When the (001) surface of strontium molybdate(VI) (P2_1/c) (3.5 Å film) is calculated with PBEsol, the ionization energy is 7.22 eV.